Cr4AgHgSe8 (#216) was studied in PET-OMat-S (machine-learned potential), where its bulk modulus equals 63 GPa.
Rh5Cu2 (#71) (at the lattice parameters of Co5Cu2) was studied in hybrid DFT (HSE06), where its calculated band gap equals 0.00 eV.
Within hybrid DFT (HSE06), TaPt4SSe9 (#156) is found to have a density of states within about 0.4 eV of the Fermi level of 0.117 states/eV per atom.
C52H46O4 (#2) (at p = 1 GPa) was studied in rev-vdW-DF2, where its calculated smallest direct gap equals 1.865 eV.
RbAg2TlSe2 (#51) was studied in hybrid DFT (HSE06), where its volume equals 28.7 Å³/atom.
GePtS3Se (#6) was studied in rev-vdW-DF2, where its volume equals 20.0 Å³/atom.
Within DFT (r2SCAN), Co3RhNi2 (#156) is found to have a net magnetic moment of 1.28 μB/atom.
portlandite (CaH2O2) was studied in HSE06+BSE, where its binding energy of the lowest direct exciton equals 0.969 eV, its energy of the lowest bright exciton equals 5.164 eV and its refractive index at 589 nm with excitons equals 1.675. Measurements on it find a refractive index of 1.574 (at 589 nm).
Within rev-vdW-DF2, TaTiVWS8 (#10) is found to have a density of states within about 0.4 eV of the Fermi level of 0.541 states/eV per atom, a spin polarisation near the Fermi level of 11.68 % and a largest spin moment on one atom of 0.936 μB.
Within DFT (PBEsol), K3BrI2 (#44) is found to have a density of 2.214 g/cm³, a mean distance to the nearest neighbour of 3.247 Å, a lattice constant a of 5.417 Å, a lattice constant b of 16.38 Å, a lattice constant c of 7.622 Å and a mean distance from the K site to its 4 nearest neighbours of 3.324 Å.
Within DFT (PBEsol), InGa3Al4N8 (#156) (uniaxial strain ∥ [0001]: +0.75%) is found to have a hole mass (harmonic mean over directions) of 0.761 m_e, an energy relative to the unstrained cell of 0.633 meV/atom and a uniaxial stress, positive in tension of 2.492 GPa.
Within TASK, C6H6Cl6FeO9Ru2 (#2) (at p = 1 GPa) is found to have a net magnetic moment of 0.13 μB/atom.